LDA predicts that AlTa3C2 (space group P6_3/mmc, #194) has a DOS within ~0.4 eV of E_F of 0.201 states/eV per atom. PBE predicts that Ti2WN3 (space group C2/m) has a DOS within ~0.4 eV of E_F of 0.472 states/eV per atom. PBE gives PbSnAl2Y4Si4 (space group P-1, #2) a DOS within ~0.4 eV of E_F of 0.415 states/eV per atom. PBEsol predicts that ordered W0.875Mo0.125 (space group Pm-3, #200) has a DOS within ~0.4 eV of E_F of 0.441 states/eV per atom. GFN1-xTB (tight binding) predicts that substitutional Al on the C site in Si7C (space group R3, #146) (on 1 of 4 sublattice sites) has a DOS within ~0.4 eV of E_F of 0.279 states/eV per atom. PBEsol predicts that neutral H in an interstitial position in TiYGe (space group P4/nmm, #129) (24 atoms per supercell) has a DOS within ~0.4 eV of E_F of 0.983 states/eV per atom. LDA gives Zr2CN (space group R-3m, #166) a DOS within ~0.4 eV of E_F of 0.249 states/eV per atom. rSCAN gives substitutional Zr on the Hf site in D023 hafnium trialuminide (space group I4/mmm, #139) (12.5% Zr doping) a DOS within ~0.4 eV of E_F of 0.250 states/eV per atom. PBEsol predicts that a neutral Al-on-Ti antisite (site 3 of 3) in Ti4Nb3Al9 (space group P4/mmm) (32-atom cell) has a DOS within ~0.4 eV of E_F of 0.571 states/eV per atom. PBE predicts that substitutional Hg on the Al site in AlTi4GeC2 (space group P-6m2, #187) (1 in every 4, with -1.2% equibiaxial strain parallel to (0001) in the ordered crystal's frame) has a DOS within ~0.4 eV of E_F of 0.420 states/eV per atom. PBEsol gives substitutional Pt on the Cu site (site 1 of 2) in famatinite (Cu3SbS4) (on 1 of 12 sublattice sites) a DOS within ~0.4 eV of E_F of 0.411 states/eV per atom. LDA predicts that substitutional Se on the N site in FeN (iron mononitride) (space group I-4m2, #119) (biaxial ε_∥ = +2.4% on (001), 25% Se) has a DOS within ~0.4 eV of E_F of 0.856 states/eV per atom. PW91 predicts that a neutral Zr vacancy in AlB2-type ZrB2 (space group P6/mmm) (24-atom cell) has a DOS within ~0.4 eV of E_F of 0.188 states/eV per atom. PBE gives N substituting for O (next to 2 Ge and 1 W) in WGe2SiO8 (space group Immm) (6.25% N) a DOS within ~0.4 eV of E_F of 0.214 states/eV per atom. PBEsol gives substitutional Ga on the Ge site in Pd2SrGe2 (space group I4/mmm, #139) (on 1 of 10 sublattice sites) a DOS within ~0.4 eV of E_F of 0.541 states/eV per atom. PBEsol predicts that substitutional Sn on the In site in zincblende indium monobismuthide (on 1 of 16 sublattice sites) has a DOS within ~0.4 eV of E_F of 0.172 states/eV per atom. TPSS predicts that Ag6AsPO8 (space group P23) (remark: doubtful) has a DOS within ~0.4 eV of E_F of 0.066 states/eV per atom. r2SCAN gives ordered SnTe1.5Se0.5 (space group Cm, #8) a DOS within ~0.4 eV of E_F of 0.454 states/eV per atom. PBEsol gives Sb substituting for Si (site 4 of 7) in SnSi7C6Ge2 (space group Pm) (1 in 14) a DOS within ~0.4 eV of E_F of 0.154 states/eV per atom. PBE predicts that a neutral C interstitial in TiNbAlC (space group P-3m1) (32-atom cell) has a DOS within ~0.4 eV of E_F of 0.388 states/eV per atom. PBEsol predicts that Bi7AsSe4 (space group P3m1, #156) (remark: doubtful) has a DOS within ~0.4 eV of E_F of 0.447 states/eV per atom. r2SCAN predicts that neutral Hf on the Ti site (site 1 of 2) in ordered Hf0.25Ti0.75Si2 (space group C222, #21) (24 atoms per supercell) has a DOS within ~0.4 eV of E_F of 0.302 states/eV per atom. PBEsol predicts that substitutional Se on the S site (next to 1 Nb and 2 Ta) in a sheet of ordered Ta0.75Nb0.25S2 (on 1 of 24 sublattice sites) (remark: doubtful) has a DOS within ~0.4 eV of E_F of 0.597 states/eV per atom. r2SCAN gives substitutional In on the Al site in AlW3C2 (space group P6_3/mmc, #194) (25% In doping) a DOS within ~0.4 eV of E_F of 0.587 states/eV per atom. r2SCAN predicts that WTaN2 (space group Pmm2, #25) has a DOS within ~0.4 eV of E_F of 0.381 states/eV per atom. LDA gives NiCo3Si8 (space group Pm-3m, #221) a DOS within ~0.4 eV of E_F of 0.269 states/eV per atom. PBEsol predicts that Al2In2N3P (space group Pmm2, #25) has a DOS within ~0.4 eV of E_F of 0.077 states/eV per atom. PBEsol predicts that Co2Al5 (space group P63/mmc) (remark: doubtful: the average over energy may be far from the value at the Fermi level itself, and can even change the other way) has a DOS within ~0.4 eV of E_F of 0.288 states/eV per atom. rev-vdW-DF2 predicts that Pt3TeSe5 (space group P3m1, #156) has a DOS within ~0.4 eV of E_F of 0.289 states/eV per atom. r2SCAN gives substitutional Zr on the Hf site in MoHfN2 (space group P-6m2, #187) (25% Zr doping) a DOS within ~0.4 eV of E_F of 0.256 states/eV per atom. PBE predicts that alpha-manganese monotelluride (space group P6_3/mmc, #194) has a DOS within ~0.4 eV of E_F of 0.282 states/eV per atom and a largest atomic spin magnetic moment of 4.053 μB. In the lab, MnTe (P63/mmc) shows an ordered moment of 5 μB (NiAs type, for Mn). optB88-vdW gives S substituting for C (site 4 of 4) in TaMo2C3 (space group P-6m2) (16.7% S) a DOS within ~0.4 eV of E_F of 0.209 states/eV per atom.